r²SCAN+U predicts that MnVO4 (space group P21) has a shear modulus of elasticity of 51 GPa and an E-modulus of 132 GPa.
r²SCAN+DMFT at 600 K with a fixed double counting gives manganese disilicide (space group P4/mmm) (double counting: fixed, bands: r2scan, kelvin: 600) a magnetic-ion contribution to the states at the poorer edge of the DMFT gap (0 if there is no gap or a wide band sets it) of 0.00 %.
r²SCAN+rVV10 gives Bi2PtO6 (space group C2/c) a V/N of 12.7 Å³/atom.
r2SCAN meta-GGA gives Mo₃Fe₂ (space group P4/m) a bulk modulus B of 198 GPa.
r²SCAN+rVV10 gives Nd2Pd3Sb4 (space group P4mm) a formation enthalpy of -0.89 eV/atom.
r2SCAN meta-GGA gives AlTiTaN₄ (space group C2/m) a magnetic moment of 0.00 μ_B/atom.
r²SCAN+U gives InVO₃ (space group P4mm) a volumetric mass density of 5.46 g/cm^3, a decomposition energy (negative if stable) of 291 meV per atom and a D(E_F) of 0.17 per eV per atom.
r2SCAN meta-GGA gives Mn₄AlC₃ (space group P6₃/mmc) a formation enthalpy of -0.04 eV/atom.